DFT results

Compound	System	Functional	Remark	Energy relative to the wurtzite phase [meV per formula unit]
zinc blende AlN doped with 4.17% Yb on the cation sites	stress-free, one quasi-random Al46Yb2N48 cell	r2SCAN+rVV10	not checked against measurements	55.0
layered hexagonal Al<sub>0.75</sub>Sc<sub>0.25</sub>N (layers constrained to be planar) doped with 18.8% Mg on the cation sublattice and charge-compensated by 6.25% vacancies on the N sublattice	stress-free, one quasi-random Al27Sc12Mg9N45 cell	r2SCAN+rVV10	not checked against measurements	-11.5
layered hexagonal (held flat) Zn0.67Mg0.33O with uncompensated vacancies on 6.25% of the O sites	stress-free, one quasi-random Zn32Mg16O45 cell	r2SCAN+rVV10	not checked against measurements	60.3
AlN with 25% cation-site Sc doping in the layered-hexagonal (h-BN-type) phase, layers held planar	stress-free, one quasi-random Al36Sc12N48 cell	DFT (r2SCAN)	not checked against measurements	122.3